## H-covered Si(110) with one adatom bound to each topmost Si, etch step (*Si)(*SiH)SiH2 → the surface without it + SiH2(g) (SiH2 leaving; once the site has reacted with 1 H2), 1.25 nm² slab model
RPBE//r2SCAN+rVV10 results
remark: r2SCAN+rVV10 missed its lab check on barriers; no saddle was found
activation energy: 2.37 eV

## hydroxylated α-Al2O3(0001) with 15.3 bridging OH/nm², reaction O-H* + (O)2MoCl3* → (O)3MoCl2* + HCl (later ligand exchange; following O-H* + MoCl5 → O-MoCl4* + HCl and then O-H* + O-MoCl4* → (O)2MoCl3* + HCl; the grafted Mo is bonded to two O and one OH of the surface), lateral cell area of 1.37 nm²
rev-vdW-DF2//r2SCAN+rVV10 results
remark: r2SCAN+rVV10 missed its lab check on barriers; a higher saddle may lie on the way
activation energy: 0.58 eV
reverse reaction barrier relative to the adsorbed product state: 0.06 eV
energetic span δE, max(E_j − E_i) with state j after state i, desorption included: 1.01 eV